Calculated properties

We ran DFT-PBEsol on tetragonal ThRu2Ge2 in I4/mmm and found that its C33 is 260.6 GPa, its C44 is 76.49 GPa, its Poisson's ratio (Hill) is 0.306, its aggregate compressional wave velocity V_P is 4.996 km s⁻¹, its transverse elastic wave velocity in the polycrystal is 2.643 km s⁻¹ and its Debye temperature derived from elastic moduli is 336.6 K. We ran PET-OMat-S (machine-learned potential) on TaVC2 in R-3m (remark: without LO-TO splitting) and found that its highest phonon wavenumber at q = 0 (without LO–TO splitting) is 678 1/cm. When tetragonal Sc3GaAlN5 in I4mm (+1.5% biaxial strain in the (001) plane) is calculated with DFT-PBEsol (remark: doubtful: the gap is so narrow that the bands may be inverted), the orientationally averaged effective hole mass (harmonic average) is 0.312 m_e. When orthorhombic InGaAlAs3 in Imm2 is calculated with DFT-PBEsol, the orientationally averaged effective hole mass (harmonic average) is 0.087 m_e.